Simulation summary

CuAl3As2Se2 (space group P-4m2) was studied in r²SCAN, where its electronic permittivity by r2SCAN equals 7.58.